DFT results

r²SCAN predicts that rhombohedral AgCuNiSn (R3m) has a density of states within about 0.2 eV of the Fermi level of 0.400 states/eV per atom.